## Hf3NbO8 in P-4m2
r2SCAN results
density: 9.654 g/cm³
average nearest-neighbor distance: 2.046 Å
lattice constant a: 3.558 Å
c: 10.28 Å
average of the 4 shortest interatomic distances from the Nb site: 2.034 Å

## trigonal Cd₂BiAsS₆ in P3̄1m
PBE results
density: 4.506 g/cm³
average nearest-neighbor distance: 2.530 Å
lattice constant a: 6.624 Å
c: 6.800 Å
average S-site bond length (first coordination sphere): 2.652 Å

## cubic Li₂AgBi in Pm3̄m
LDA results
density: 7.699 g/cm³
average nearest-neighbor distance: 2.774 Å
lattice constant a: 6.583 Å

## hexagonal KAgO in P6₃/mmc
PBEsol results
density: 4.880 g/cm³
average nearest-neighbor distance: 2.520 Å
lattice constant a: 3.868 Å
c: 8.562 Å
average of the 3 shortest interatomic distances from the Ag site: 2.233 Å
measured: KAgO (tetragonal, I-4): density = 4.04 g/cm³ (X-ray density)

## hexagonal vanadium(IV) sulfide (VS₂) in P6₃mc
rev-vdW-DF2 results
density: 3.768 g/cm³
average nearest-neighbor distance: 2.342 Å
lattice constant a: 3.160 Å
c: 11.73 Å
average of the 6 shortest interatomic distances from the V site: 2.343 Å

## hexagonal HfVN₂ in P6̄m2
PBE results
density: 10.39 g/cm³
average nearest-neighbor distance: 2.152 Å
lattice constant a: 2.976 Å
c: 5.367 Å
average of the 6 shortest interatomic distances from the V site: 2.123 Å

## rhombohedral Pb₂SnTiO₆ in R3m
PBEsol results
density: 8.674 g/cm³
average nearest-neighbor distance: 2.068 Å
lattice constant a: 5.665 Å
c: 13.99 Å
average of the 6 shortest interatomic distances from the Sn site: 2.060 Å

## trigonal Hg₆S₂Se₃Te in P3m1
LDA results
density: 8.188 g/cm³
average nearest-neighbor distance: 2.584 Å
lattice constant a: 4.266 Å
c: 21.00 Å
average of the 4 shortest interatomic distances from the Hg site: 2.620 Å

## monoclinic NaVPO₅ in C2/c, spins alternating (001) planes
r2SCAN results
density: 3.542 g/cm³
average nearest-neighbor distance: 1.695 Å

## tetragonal ordered LaAg₂Mg₀.₅Cd₀.₅ in P4/mmm
r2SCAN results
density: 7.471 g/cm³
average nearest-neighbor distance: 3.119 Å
lattice constant a: 5.102 Å
c: 7.223 Å
average of the 8 shortest interatomic distances from the Cd site: 3.139 Å

## rhombohedral ordered Mg₀.₅Zn₀.₅O in R3̄m
PBEsol results
density: 5.303 g/cm³
average nearest-neighbor distance: 2.111 Å
lattice constant a: 3.006 Å
c: 14.61 Å
minimum nearest-neighbour distance for Zn: 2.137 Å

## cubic perovskite lanthanum gallium oxide
PBEsol results
density: 7.397 g/cm³
average nearest-neighbor distance: 2.091 Å
lattice constant a: 3.862 Å
average of the 6 shortest interatomic distances from the Ga site: 1.931 Å
measured: LaGaO3 (perovskite, Pnma): density = 7.208 g/cm³ (from unit-cell volume)

## ScAlO3 in Imma
r2SCAN results
density: 4.197 g/cm³
average nearest-neighbor distance: 1.914 Å
lattice constant a: 5.120 Å
b-axis lattice constant: 7.393 Å
c: 5.015 Å
average of the 5 shortest interatomic distances from the Sc site: 2.134 Å
measured: ScAlO3 (perovskite, Pnma): density = 4.28 g/cm³

## hexagonal Cu₂SnAg in P6̄m2
PBE results
density: 7.963 g/cm³
average nearest-neighbor distance: 2.571 Å
lattice constant a: 4.168 Å
c: 4.902 Å
average of the 6 shortest interatomic distances from the Ag site: 2.698 Å

## wurtzite zinc monosulfide
r2SCAN results
density: 4.134 g/cm³
average nearest-neighbor distance: 2.333 Å
lattice constant a: 3.805 Å
c: 6.244 Å
minimum nearest-neighbour distance for Zn: 2.333 Å
measured: density = 4.09 g/cm³ (wurtzite 2H, X-ray density), a = 3.82, c = 6.26 Å (wurtzite, 300 K)

## Pb3P2O8 in C2
PBEsol results
density: 7.412 g/cm³
average nearest-neighbor distance: 1.752 Å
lattice constant a: 9.052 Å
b-axis lattice constant: 5.976 Å
c: 7.348 Å
angle β between the conventional lattice vectors a and c: 113.8 °
measured: Pb3P2O8 (low-temperature monoclinic, C2/c): density = 7.38 g/cm³ (single crystal, directly measured density)

## trigonal HfWN₂ in P3m1
PBEsol results
density: 12.54 g/cm³
average nearest-neighbor distance: 1.996 Å
lattice constant a: 3.135 Å
c: 6.069 Å
average of the 4 shortest interatomic distances from the Hf site: 2.056 Å

## tetragonal Rb₂PbCdI₆ in P4/mmm
PBEsol results
density: 4.637 g/cm³
average nearest-neighbor distance: 3.196 Å
lattice constant a: 6.125 Å
c: 11.95 Å
average I-site bond length (first coordination sphere): 3.017 Å

## CdTe in P6422
PBEsol results
density: 6.562 g/cm³
average nearest-neighbor distance: 2.837 Å
lattice constant a: 4.527 Å
c: 10.27 Å
average of the 4 shortest interatomic distances from the Cd site: 2.837 Å
measured: CdTe (cubic, F-43m): density = 5.857 g/cm³ (298 K, X-ray cell volume)

## rock-salt carborundum in Fm3̄m, +2% biaxial strain in the (001) plane
PBEsol results
density: 3.949 g/cm³
average nearest-neighbor distance: 1.989 Å
d_min(Si–first shell): 1.989 Å
longest Si–neighbour distance in the first coordination sphere: 2.059 Å
lattice strain Δd/d_0 of the (001) planes: -1.478 %
measured: unstrained SiC (phase not stated): density = 3.21 g/cm³ (platelets)

## orthorhombic AuGaPAs in Pmm2
PBEsol results
density: 7.183 g/cm³
average nearest-neighbor distance: 2.370 Å
lattice constant a: 3.749 Å
b-axis lattice constant: 3.860 Å
c: 5.953 Å
average of the 4 shortest interatomic distances from the Au site: 2.452 Å

## tetragonal Sn₂FeTaO₆ in P4/mmm
PBEsol results
density: 7.723 g/cm³
average nearest-neighbor distance: 2.091 Å
lattice constant a: 3.938 Å
c: 7.906 Å
average of the 12 shortest interatomic distances from the Sn site: 2.799 Å

## hexagonal NiCu in P6₃/mmc
PBEsol results
density: 9.441 g/cm³
average nearest-neighbor distance: 2.467 Å
lattice constant a: 2.467 Å
c: 8.161 Å
average of the 12 shortest interatomic distances from the Ni site: 2.477 Å

## trigonal SnZr₂CGe₂ in P3m1
rev-vdW-DF2 results
density: 5.833 g/cm³
average nearest-neighbor distance: 2.444 Å
lattice constant a: 3.302 Å
c: 13.82 Å
average Zr-site bond length (first coordination sphere): 2.540 Å